Computed values

| Compound | Space group | System | Theory | Result |
|---|---|---|---|---|
| V3Nb2Cr2 | C2/m, no. 12 | - | hybrid DFT (HSE06) | computed band gap 0.00 eV |
| NaAlPH | P63mc | neutral Cu interstitial, 72-atom cell | PBEsol+D3(BJ) | computed widest DOS gap near the Fermi level EF 2.036 eV; computed energy gap between occupied and unoccupied states 0.000 eV |